Calculations on dissociative ionization of gaseous FeF<sub>2</sub>(CO)<sub>4</sub> to FeF<sub>2</sub>(CO)<sub>3</sub>⁺ + CO + 2e⁻ by electron impact with ωB97M-V//ωB97X-D3(BJ) (remark: not checked against measurements; a ground state's spin is unsure) yield a thermochemical threshold energy at 0 K of 8.70 eV.
With r2SCAN ΔSCF on r2SCAN+rVV10 geometries, we obtain for a C atom (bonded to 3 H and C; one of 3 alike) of gaseous isobutane (isolated gas-phase molecule) a core-level C 1s binding energy (from the vacuum level, calibrated to one measured line) of 290.39 eV, a core-level C 1s binding-energy shift (relative to C bonded to 4 H in gaseous CH4) of -0.46 eV, an initial-state part of the C 1s shift (relative to C bonded to 4 H in gaseous CH4) of 0.12 eV and a final-state (screening) part of the C 1s shift (relative to C bonded to 4 H in gaseous CH4) of -0.58 eV.
With RPBE, we obtain for a perfect crystal of fcc Cu (tension normal to (111) at 0 K, lateral lattice fixed, no shear, smallest cell so no slip is possible, tensile stress positive) a normal stress (at 30% strain) of 17.0 GPa.
Calculations on a self-standing CeO<sub>2</sub>(110) film of 8 cationic layers derived from the bulk Fm-3m fluorite structure (1 H<sub>2</sub>O adsorbed on each surface per 42 Å² cell) with r2SCAN+rVV10 (remark: not checked against measurements; sensitive to the arrangement of H) yield a mean bond length of O bound to 3 cations (at the face with the higher vacuum level) of 2.28 Å, a mean Bader charge of O bound to 3 cations (at the face with the higher vacuum level) of -1.15 e, a mean bond length of OH bound to 1 cation (at the face with the higher vacuum level) of 2.12 Å, a mean Bader charge of OH bound to 1 cation (at the face with the higher vacuum level) of -0.61 e, a mean bond length of OH bound to 3 cations (at the face with the higher vacuum level) of 2.52 Å and a mean Bader charge of OH bound to 3 cations (at the face with the higher vacuum level) of -0.68 e.